Computed values

HSE predicts that Al on Si's site next to interstitial Cu in alpha-quartz SiO2 (space group P3221) (charge -1, spin 1/2, about C2 symmetry, nucleus: O with 2 Si at 1.60 to 1.72 Å, 2.54 Å from the atom with the most spin, mean of 2 alike) (remark: this charge is never the stable one) has a site-projected net spin of p character (PAW sphere) of 0.113 electrons.